DFT results

When arsenic substituting for silicon (As_Si) (site 2 of 2) in Pd2Si (P31m, trigonal) (site fraction 1/9) is calculated with HSE06, the density of states within about 0.4 eV of the Fermi energy is 0.148 states/eV per atom. We ran LDA on Hf2MnO3 (P-62c, hexagonal) and found that its density of states within about 0.4 eV of the Fermi energy is 0.343 states/eV per atom and its largest local magnetic moment (spin contribution) is 3.543 Bohr magnetons. We ran TPSS on antimony substituting for molybdenum (Sb_Mo) (site 2 of 3) in TiMo3Se2Te6 (P3m1, trigonal) (with 16.7% antimony) and found that its density of states within about 0.4 eV of the Fermi energy is 0.354 states/eV per atom. We ran r2SCAN on rhenium substituting for tungsten (Re_W) (site 1 of 2) in TaW4Si10 (I4/mmm, tetragonal) (with 25% rhenium) and found that its density of states within about 0.4 eV of the Fermi energy is 0.203 states/eV per atom. We ran r2SCAN on Zr substituting for Ca in BaCaZnIn (F-43m) (1 in 8) (remark: doubtful) and found that its density of states within about 0.4 eV of the Fermi energy is 0.658 states/eV per atom. When a neutral H interstitial in Hf4NbN4 (I4/m) (36-atom cell) is calculated with LDA, the density of states within about 0.4 eV of the Fermi energy is 0.307 states/eV per atom. When zinc substituting for gallium (Zn_Ga) (5-fold site) in LaIrPtGa2 (Cmme, orthorhombic) (site fraction 1/12) is calculated with r2SCAN, the density of states within about 0.4 eV of the Fermi energy is 0.458 states/eV per atom. We ran PBEsol on SrZn2Al5 (Immm) (remark: doubtful) and found that its density of states within about 0.4 eV of the Fermi energy is 0.300 states/eV per atom. When silicon substituting for gallium (Si_Ga) in Zr2Pt2GaAl (P-6m2, hexagonal) (site fraction 1/6) is calculated with PBEsol, the density of states within about 0.4 eV of the Fermi energy is 0.612 states/eV per atom. We ran PBEsol on a neutral antimony-on-tin antisite (Sb_Sn) (6-fold site) in Ni3Sn2Sb2 (P1, triclinic) (35-atom supercell) and found that its density of states within about 0.4 eV of the Fermi energy is 0.436 states/eV per atom. When germanium substituting for carbon (Ge_C) (site 6 of 7) in V2Nb3Ta2C7 (R3m, rhombohedral) (with 14.3% germanium) is calculated with r2SCAN+SOC, the density of states within about 0.4 eV of the Fermi energy is 0.448 states/eV per atom. When bromine substituting for sulfur (Br_S) (site 2 of 2) in Y4AgSeS2 (P2/m, monoclinic) (site fraction 1/8) is calculated with r2SCAN, the density of states within about 0.4 eV of the Fermi energy is 0.513 states/eV per atom. We ran HSE06 on indium substituting for silicon (In_Si) in Cr3Si-type Mo3Si (site fraction 1/8) and found that its density of states within about 0.4 eV of the Fermi energy is 0.396 states/eV per atom. When zinc substituting for nickel (Zn_Ni) (next to 3 Ga, 1 La, 3 Ni and 3 Y) in LaYNi4Ga2 (P-6m2, hexagonal) (site fraction 1/16) is calculated with r2SCAN, the density of states within about 0.4 eV of the Fermi energy is 0.613 states/eV per atom. When gold substituting for nickel (Au_Ni) in Rh3NiZn4 (P4/mmm, tetragonal) (site fraction 1/4) is calculated with PBEsol, the density of states within about 0.4 eV of the Fermi energy is 0.596 states/eV per atom. We ran HSE06 on chlorine substituting for nitrogen (Cl_N) (next to 6 Hf) in Hf4ZrTiN6 (P-1, triclinic) (site fraction 1/12) and found that its density of states within about 0.4 eV of the Fermi energy is 0.277 states/eV per atom. We ran AM05 on MnFe2Si (Fm-3m) and found that its density of states within about 0.4 eV of the Fermi energy is 0.850 states/eV per atom, its spin polarization near the Fermi level is 81.91 % and its largest local magnetic moment (spin contribution) is 2.451 Bohr magnetons. We ran AM05 on Mo3B2 (P4/mbm, tetragonal) and found that its density of states within about 0.4 eV of the Fermi energy is 0.539 states/eV per atom. When Al substituting for Ga in HfZr2Ga2 (P4/mbm) (1 in 12) is calculated with PBEsol, the density of states within about 0.4 eV of the Fermi energy is 1.021 states/eV per atom. We ran rev-vdW-DF2 on a neutral Ti vacancy in Ti2RuAl3 (P63/mmc) (36-atom cell) and found that its density of states within about 0.4 eV of the Fermi energy is 0.870 states/eV per atom. When a neutral Pt-on-Pd antisite in PtPdIn (C2/m) (36-atom cell) is calculated with vdW-DF, the density of states within about 0.4 eV of the Fermi energy is 0.356 states/eV per atom. When BaZn2Al2Ga3 (Cm, monoclinic) is calculated with SOGGA11, the density of states within about 0.4 eV of the Fermi energy is 0.278 states/eV per atom. We ran r2SCAN+rVV10 on CsNi2F6 (I41/amd, tetragonal) and found that its density of states within about 0.4 eV of the Fermi energy is 0.250 states/eV per atom, its spin polarization near the Fermi level is 50.82 % and its largest local magnetic moment (spin contribution) is 1.378 Bohr magnetons. We ran SOGGA on rhenium substituting for manganese (Re_Mn) in ZrMnIr (C2/m, monoclinic) (site fraction 1/12) and found that its density of states within about 0.4 eV of the Fermi energy is 0.917 states/eV per atom, its spin polarization near the Fermi level is -0.59 %, its total spin magnetic moment of the cell is 1.278 Bohr magnetons and its largest local magnetic moment (spin contribution) is 2.299 Bohr magnetons. We ran r2SCAN on Y3Zn2Ag (P-3m1, trigonal) and found that its density of states within about 0.4 eV of the Fermi energy is 0.767 states/eV per atom and its E_mix (ref. YAg and YZn, both Pm-3m) is 5.017 meV per atom. When Al substituting for Ga (next to 3 P) in Ga3B2P3Sb2 (R3m) (16.7% Al) is calculated with PBEsol, the density of states within about 0.4 eV of the Fermi energy is 0.147 states/eV per atom. When a neutral Ir-on-Cu antisite in IrNiCu2Al4 (Cmm2) (32-atom cell) is calculated with HSE06, the density of states within about 0.4 eV of the Fermi energy is 0.167 states/eV per atom. We ran HISS on PdCu6Zn (P-6m2) and found that its density of states within about 0.4 eV of the Fermi energy is 0.226 states/eV per atom. When Hf2Zr2C3 (P-1, triclinic) is calculated with AM05, the density of states within about 0.4 eV of the Fermi energy is 0.341 states/eV per atom. We ran PBEsol on YAuAgAl (F-43m, cubic) and found that its density of states within about 0.4 eV of the Fermi energy is 0.376 states/eV per atom. We ran r2SCAN on a neutral Yb-on-Ir antisite in YbIr2 (Fd-3m) (24-atom cell) and found that its density of states within about 0.4 eV of the Fermi energy is 0.636 states/eV per atom. When barium substituting for yttrium (Ba_Y) (15-fold site) in Mn5Si3-type Y5Si3 (site fraction 1/20) is calculated with LDA, the density of states within about 0.4 eV of the Fermi energy is 0.710 states/eV per atom.